rev-vdW-DF2 gives the band of the Ga-O stretch of OH bonded to Ga (one mode per cell) at the reacting site after the step O-Si(SiCl3)Cl2* + H2O → O-Si(SiCl3)Cl(OH)* + HCl (earlier: Si2Cl6 binds at O-H and loses Cl as HCl; SiCl3 = trichlorosilyl) on a-InGaZnO₄ with 6.9 surface OH sites per nm² (1.2 nm² supercell) (remark: one small patch, and a learned potential made the glass; the product may have lower forms) an average bond length for the stretching mode of 1.861 angstrom.
RPBE on r²SCAN+rVV10 geometries gives a shorted capacitor of wurtzite Al0.67Sc0.33N (0001) between Mo(110) electrodes (8 cation planes thick, ordered alloy with zigzag chains of the rarer cation, bcc Mo strained to fit the film, abrupt single-domain model, with 1/3 N removed for each outermost cation at its top interface, polarized toward the top interface) (remark: not checked against measurements) an n-type Schottky barrier shift at the top interface with respect to the stoichiometric case of -0.37 eV.
RPBE ΔSCF on r²SCAN+rVV10 geometries predicts that an O atom (bonded to 3 Ta of the surface; one of 2 alike) of reacted MoO2Cl2 (split into ClMo (on Ta), 2 × O (on Ta) and Cl (on Ta)) on bare θ-TaN(0001), ending in Ta (surface coverage 1.12 nm⁻²) (remark: not checked against measurements; the surface is metastable, as it has a lower form; other products may be lower) has an O 1s BE shift (after adding the work function of the surface without adsorbates, reference: O attached to Mo in MoO₂Cl₂ vapor) of -2.84 eV.
HSE06 ΔSCF gives a Si atom (bonded to 1 F at 1.61 Å, 2 Si at 2.34 to 2.35 Å and 1 Ge at 2.35 Å; bonded to the added F; 0.9 Å into the Si0.75Ge0.25 from the interface) at a Si dangling bond (backed by two Si and one Ge) with added F (charge 0; 0.3 Å into the Si0.75Ge0.25 from the interface) in a stack of SiO₂ on the (110) surface of Si₀.₇₅Ge₀.₂₅ constrained in plane to the silicon lattice (remark: atoms' shifts narrowly missed their lab check; one small model of the interface; the frozen core made Si's shifts 12% too large in test molecules) a Si 2p core-level shift (CLS) from the mean binding energy inside the Si₀.₇₅Ge₀.₂₅ in the absence of the defect of 0.79 eV.
PBEsol on r²SCAN+rVV10 geometries gives rock-salt MgO with 2 Ti for Mg and 4 Li for Mg in 16 formula units (lowest arrangement found, stress-free, space group C2/m, pseudocubic axes a ≤ b ≤ c) (remark: this method missed its lab check) an electronic dielectric constant along a of 3.70, a relative permittivity at optical frequencies for E ∥ b of 3.70 and an optical dielectric constant along the c axis of 3.73.
transition-state theory on r²SCAN+rVV10 predicts that the etch step SOCl2(g) → Cl (on 1 Ga) + SOCl (on 1 As) (SOCl2 breaking its S-Cl bond) on clean GaAs(110) (1.35 nm² supercell) (remark: not checked against measurements; a lower path may exist) has a log10 of the elementary-step rate per free surface site in s⁻¹ from the gas at p = 1 Torr and T = 600 °C of 3.7, a log10 of the rate constant in s⁻¹ for reaction from the adsorbed state at 25 °C of 10.7, a log10 of the rate constant in s⁻¹ for reaction from the adsorbed state at 250 °C of 11.5 and a log10 of the rate constant in s⁻¹ for reaction from the adsorbed state at 600 °C of 11.8.
r²SCAN ΔSCF on r²SCAN+rVV10 geometries predicts that an O atom (in C6H15O6Si; bonded to C and Si; accepting an H bond from O; one of 3 alike) of the adsorbed product of the step O-Si(OEt)3* + O3 → O-Si(OEt)2(OCHMe-OOOH)* (earlier: Si(OEt)4 binds at O-H and loses OEt as EtOH) on α-cristobalite SiO2(101) with 4.9 single silanols per nm² (coverage 0.61 per nm²) (remark: not checked against measurements; the product may have lower forms) has a ΔEB(O 1s) relative to O bound to C and Si in gaseous Si(OC₂H₅)₄ of 0.84 eV, an initial-state part of the O 1s shift (relative to O bonded to C and Si in gaseous Si(OEt)4) of 1.53 eV and a final-state (screening) part of the O 1s shift (relative to O bonded to C and Si in gaseous Si(OEt)4) of -0.69 eV.
ωB97M-V/C-PCM//B3LYP-D4 predicts that the aqueous cleavage of the W-O bond of WO2(OH)-OWO2OH (a cluster model of WO3) by acetic acid (3 further explicit waters, etchant at 1 mol/L, a path on which the metal first binds the new group) (remark: this method missed its lab check; the change with temperature is unreliable; the metal has fewer neighbors than in many solids, so may react far more easily than its film; the metal may hold too few waters; ωB97M-V's barriers on metals are below measured ones; forms with a further bridge, which can be much lower, were left out) has a log10 of the Eyring rate constant per bond (s⁻¹) at 80 °C and 1 M etchant of 7.1.